Calculated properties

NbSi4C5 [Imm2] was studied in MACE-MPA-0 (machine-learned potential) (remark: without LO-TO splitting), where its highest Γ-point phonon frequency equals 704 cm⁻¹.
Y2ScAsN4 [Pmm2] was studied in DFT-PBE, where its formation energy equals -0.99 eV per atom.
Mo4SSe6Te [Pm] (ε_[010] = +4.5%, uniaxial) was studied in GFN1-xTB (tight binding) (remark: doubtful: it relaxed to a cell whose proportions differ from the given one's by over 8%), where its atomic volume equals 20.4 A^3/atom.
A two-dimensional structure of Zr2Pt2Te3Se5 was studied in DFT-HSE06 (remark: doubtful: the step to a band edge, which was taken from another method's bands, may not hold here), where its calculated minimum direct band gap equals 0.741 eV.